When LaYSe$_2$ (P4/mmm, no. 123) is calculated with r2SCAN, the D(E) averaged from about 0.4 eV below to about 0.4 eV above E$_F$ is 0.521 states/eV per atom and the highest Γ-point phonon frequency of the simulation cell is 204.5 cm⁻¹.